With DFT (r2SCAN), we obtain for the F_O–Ba_Hf pair in monoclinic HfO₂ (lowest-energy configuration for each charge state) (remark: its two charges lie on unlike sites or axes; one charge would lose its carrier to a band; not checked against measurements) a (1-/3-) transition level above the valence band of 4.78 eV, a linear pressure coefficient of ε(-1/-3) − E_VBM of 13 meV/GPa and a d[EC − ε(-1/-3)]/dP of -8 meV/GPa.

With r2SCAN with HSE06 band edges, we obtain for Mnᵢ in HfZrO₄ (space group Cmmm, orthorhombic) (remark: a lower state may be missing; less sure for a partly filled d or f shell; an unsure finite-size correction; the host's gap may be too narrow) a (4+/3+) transition level above the valence band of 1.80 eV and a (4+/3+) transition level below the conduction band of 3.49 eV.

With r2SCAN with HSE06 band edges, we obtain for Ag_Al in GaAl₇N₈ (space group Cm, monoclinic) (alloy with ordered site occupancy, 2a crystallographic site with 4 adjacent nitrogen atoms, 1.90 Å away on average) (remark: less sure for a partly filled d or f shell; the host's gap may be too narrow) a (1+/0) donor level above the valence band of 1.11 eV, a (1+/0) donor level below the conduction band of 4.12 eV, a (0/1-) acceptor level above the valence band of 1.91 eV, a (0/1-) acceptor level below the conduction band of 3.32 eV, a (1-/2-) double acceptor level above the valence band of 2.68 eV and a (1-/2-) double acceptor level below the conduction band of 2.55 eV.

With DD-RSH-CAM, we obtain for Ba_Al in luzonite-type Ga₃AlAs₄ (ordered phase of the alloy) (remark: this method missed its lab check) a (1+/0) donor level above the valence band of 0.34 eV, a (1+/0) donor level below the conduction band of 1.55 eV, a (0/1-) acceptor level above the valence band of 0.75 eV and a (0/1-) acceptor level below the conduction band of 1.14 eV.

Calculations on Sr_Al in wurtzite AlN (M_tot = 1 μ_B at q = 0, M_tot = 0 μ_B at q = -1) with DFT (r2SCAN) (remark: this method missed its lab check) yield a (0/1-) acceptor level above the valence band of 0.86 eV and a (0/1-) acceptor level below the conduction band of 4.05 eV.

With r2SCAN with HSE06 band edges, we obtain for C_Se in Zn₄SeS₃ (space group P-43m, cubic) (ordered phase of the alloy) (remark: a charge may not be stable; an unsure finite-size correction; the host's gap may be too narrow) a (4+/3+) transition level above the valence band of 0.05 eV and a (4+/3+) transition level below the conduction band of 2.98 eV.

With hybrid DFT (HSE06), we obtain for Mo on In's site next to a vacancy of In in bixbyite In2O3 (space group Ia-3) (on the In site with 6 O neighbours at a mean 2.19 Å and the In site with 6 O neighbours at a mean 2.19 Å, net spin 1 μB at charge +3 and 0 μB at charge +2) (remark: one charge is never the lowest (negative U)) a (3+/2+) triple donor level above the valence band of 1.41 eV and a (3+/2+) triple donor level below the conduction band of 1.19 eV.

Calculations on the Sc_Zr–Nb_Zr pair in monoclinic ZrO₂ (space group P2₁/c, monoclinic) (lowest-energy configuration for each charge state) with DFT (r2SCAN) (remark: the pair may not be bound; its two charges lie on unlike sites or axes; not checked against measurements) yield a (1-/2-) double acceptor level above the valence band of 3.90 eV, a linear pressure coefficient of ε(-1/-2) − E_VBM of 25 meV/GPa and a d[EC − ε(-1/-2)]/dP of -24 meV/GPa.

With DFT (r2SCAN), we obtain for B_C in zinc blende SiC (M_tot = 2 μ_B at q = +1, M_tot = 1 μ_B at q = 0) (remark: one charge would lose its carrier to a band; this method missed its lab check) a (1+/0) donor level above the valence band of -0.01 eV and a (1+/0) donor level below the conduction band of 1.74 eV.

With hybrid DFT (HSE06), we obtain for Mnᵢ in CuAu-I GaAlAs₂ (ordered phase of the alloy) (remark: a lower state may be missing; less sure for a partly filled d or f shell; this method missed its lab check) a (2+/1+) double donor level above the valence band of 1.24 eV and a (2+/1+) double donor level below the conduction band of 0.60 eV.

Calculations on an extra Ti atom in amorphous LaAlO3 (mean over cells' lowest sites) with HSE06 on r2SCAN geometries (remark: not checked against measurements; a learned potential made the glass) yield a (4+/3+) transition level above the valence band of 2.99 eV and a (3+/2+) triple donor level above the valence band of 4.17 eV.

With r2SCAN with HSE06 band edges, we obtain for Feᵢ in fluorite CeO₂ (remark: a lower state may be missing; less sure for a partly filled d or f shell; r2SCAN misplaces the host's 4f levels; an unsure finite-size correction; the host's gap may be too narrow) a (5+/4+) transition level above the valence band of 0.67 eV and a (5+/4+) transition level below the conduction band of 2.96 eV.

With HISS, we obtain for Niᵢ in alpha-Al₂O₃ (M_tot = 1 μ_B at q = -1, M_tot = 0 μ_B at q = -2) (remark: one charge is never the lowest (negative U); this method missed its lab check) a (1-/2-) double acceptor level above the valence band of 7.51 eV and a (1-/2-) double acceptor level below the conduction band of 1.93 eV.

With G₀W₀@r2SCAN + r2SCAN relaxation energies, we obtain for As_In in InAlP₂ (space group P-4m2, tetragonal) (remark: a charge may not be stable; not converged with the cell's size; not checked against measurements) a (0/1-) acceptor level above the valence band of 2.28 eV and a (1-/2-) double acceptor level above the valence band of 2.39 eV.

Calculations on La on Hf's site next to Si on Hf's site in HfSiO4 (space group I41/amd) (in its lowest form at each charge) with hybrid DFT (HSE06) (remark: not checked against measurements) yield a (1-/2-) double acceptor level above the valence band of 5.42 eV, a linear pressure coefficient of ε(-1/-2) − E_VBM of 76 meV/GPa and a d[EC − ε(-1/-2)]/dP of -52 meV/GPa.

Calculations on Tc_Ti in rutile TiO₂ (M_tot = 2 μ_B at q = -1, M_tot = 3 μ_B at q = -2) with hybrid DFT (HSE06) (remark: depends on the cell's size) yield a (1-/2-) double acceptor level above the valence band of 3.06 eV and a (1-/2-) double acceptor level below the conduction band of 0.36 eV.

Calculations on vanadium on Mo's site in free-standing monolayer MoSi2N4 with dielectric-dependent range-separated hybrid r2SCAN (remark: such values missed their lab check) yield a (0/1-) acceptor level above the valence band of 1.00 eV, a (0/1-) acceptor level below the conduction band of 1.85 eV and a (0/-1) charge transition level relative to the vacuum level of -5.03 eV.

Calculations on adsorbed Pt atom (Pt_ad) on free-standing monolayer 1T-ZrSe₂ with r2SCAN+rVV10 + SOC (remark: depends on the cell's size; such values missed their lab check) yield a (2+/0) transition level above the valence band of -0.50 eV, a (2+/0) transition level below the conduction band of 1.19 eV, a (+2/0) charge transition level relative to the vacuum level of -6.33 eV, a (1-/2-) double acceptor level above the valence band of 1.04 eV, a (1-/2-) double acceptor level below the conduction band of -0.35 eV and a (-1/-2) charge transition level relative to the vacuum level of -4.80 eV.

Calculations on Mg on Si's site next to interstitial Li in alpha-quartz SiO2 (space group P3221) (net spin 1 μB at charge +2 and 2 μB at charge +1, in a metastable form at charge +1) with hybrid DFT (HSE06) (remark: it has rearranged away from the named sites; the same atoms are lower as another defect) yield a (2+/1+) double donor level above the valence band of 0.86 eV and a (2+/1+) double donor level below the conduction band of 6.96 eV.

With PBEsol on r2SCAN geometries, we obtain for an Ta atom inserted into amorphous Si₃N₄ (energetically preferred site of each cell, arithmetic mean over cells) (remark: not checked against measurements; a learned potential made the glass; the guest binds to a flaw of the glass in some cells; charge or spin leaves the guest in some cells; this method may prefer other sites) a (1+/0) donor level above the valence band of 1.84 eV.

Calculations on Cd_Sn in rutile SnO₂ (M_tot = 2 μ_B at q = 0, M_tot = 1 μ_B at q = -1) with DD-r2SCAN yield a (0/1-) acceptor level above the valence band of 1.38 eV and a (0/1-) acceptor level below the conduction band of 2.61 eV.

Calculations on an extra Ni atom in amorphous Y2O3 (mean over cells' lowest sites) with DD-PBE0 on r2SCAN geometries (remark: not checked against measurements; a learned potential made the glass; an electronic state is unsure) yield a (1+/0) donor level above the valence band of 4.10 eV.

Calculations on F on N's site next to Sc on Ga's site in wurtzite GaN (space group P63mc) (net spin 0 μB at charge +2 and 1 μB at charge +1) with HISS (remark: one charge is never the lowest (negative U); this method missed its lab check) yield a (2+/1+) double donor level above the valence band of 3.17 eV and a (2+/1+) double donor level below the conduction band of 0.89 eV.

Calculations on the P_In–C_P pair in zinc blende InP (space group F-43m, cubic) (lowest-energy configuration for each charge state) with DD-r2SCAN yield a (1+/0) donor level above the valence band of 1.26 eV, a linear pressure coefficient of ε(+1/0) − E_VBM of 35 meV/GPa and a d[EC − ε(+1/0)]/dP of 52 meV/GPa.

With hybrid DFT (HSE06), we obtain for Pb_Mg in MgZn₇Se₈ (space group F-43m, cubic) (ordered phase of the alloy) (remark: spin-orbit coupling matters here, and is left out; the host's gap may be too narrow) a (2+/1+) double donor level above the valence band of 0.63 eV, a (2+/1+) double donor level below the conduction band of 1.86 eV, a (1+/0) donor level above the valence band of 1.16 eV and a (1+/0) donor level below the conduction band of 1.33 eV.

Calculations on Rh on Mo's site in 2H-MoSe2 (space group P63/mmc) with r2SCAN+rVV10 with HSE06 band edges (remark: less sure for a partly filled d or f shell) yield a (1+/0) donor level above the valence band of 0.51 eV, a (1+/0) donor level below the conduction band of 0.88 eV, a (0/1-) acceptor level above the valence band of 1.00 eV and a (0/1-) acceptor level below the conduction band of 0.39 eV.

With r2SCAN with HSE06 band edges, we obtain for Pd on Sn's site in Zn2SnO4 (space group P4122) (remark: less sure for a partly filled d or f shell; the host's gap may be too narrow) a (1+/0) donor level above the valence band of 0.88 eV, a (1+/0) donor level below the conduction band of 2.39 eV, a (0/1-) acceptor level above the valence band of 3.10 eV and a (0/1-) acceptor level below the conduction band of 0.17 eV.

With HISS, we obtain for the Al_Si–Al_Si pair in c-Si (M_tot = 0 μ_B at q = 0, M_tot = 1 μ_B at q = -1) (remark: this method missed its lab check) a (0/1-) acceptor level above the valence band of 0.62 eV and a (0/1-) acceptor level below the conduction band of 0.80 eV.

With hybrid DFT (HSE06), we obtain for Rh_Mo in rhombohedral MoS₂ (remark: less sure for a partly filled d or f shell) a (1+/0) donor level above the valence band of 0.29 eV, a (1+/0) donor level below the conduction band of 1.01 eV, a (0/1-) acceptor level above the valence band of 0.60 eV and a (0/1-) acceptor level below the conduction band of 0.70 eV.

With hybrid DFT (HSE06), we obtain for O interstitial in low-density amorphous InGaZnO₄ (4.75 g/cm³) (site hosting a peroxide (O₂²⁻) unit at defect charge 0, one O lying 2.17 and 2.25 Å from two In atoms, the other 2.09 Å from Zn and 2.16 Å from In) (remark: a learned potential made the glass; not checked against measurements, and a related check on crystals missed; a single hole may be bound too weakly; one site in one model; includes a lasting rearrangement of the glass) a (1-/2-) double acceptor level above the valence band of 1.12 eV.

Calculations on Auᵢ in rutile MgF₂ with r2SCAN with HSE06 band edges (remark: a lower state may be missing; spin-orbit coupling matters here, and is left out; less sure for a partly filled d or f shell; the host's gap may be too narrow) yield a (1+/1-) transition level above the valence band of 5.77 eV and a (1+/1-) transition level below the conduction band of 3.70 eV.

With HSE06 on r2SCAN geometries, we obtain for an extra rhodium atom in amorphous SiOₓ where x = 1.5 (energetically preferred site of each cell, arithmetic mean over cells) (remark: not checked against measurements; the glass is a bond-switching model; charge or spin leaves the guest in some cells; inside a band) a (3+/2+) triple donor level above the valence band of -1.01 eV and a (2+/1+) double donor level above the valence band of -0.17 eV.